DFT results

Au2AlSn (P-6m2) by DFT (PBEsol) => lowest optical-branch frequency at the BZ center (negative for an imaginary mode) 46.61 cm⁻¹
NiFe (0 0 1) (C2/m), 12.8 Å film by vdW-DF-C09 => density of states within about 0.2 eV of the Fermi energy 0.900 states/eV per atom, spin polarization around the Fermi energy -58.37 %, largest local magnetic moment (spin contribution) 2.957 Bohr magnetons
Ca3Ag3AsP2 (P-62m) by PET-MAD-S 1.6 (machine-learned potential) => enthalpy of formation -0.88 eV per atom
NbWS3Se (P3m1), As substituting for S (site 3 of 3), 8.33% As by optB88-vdW (remark: doubtful) => density of states within about 0.4 eV of the Fermi energy 0.499 states/eV per atom